Simulation summary

formula  space group  theory  formation energy [eV/atom]
Ge2 Sn1  Pnnm  DFT-r2SCAN  0.38
Nb3Al5  Pmmm  DFT-PBEsol  -0.31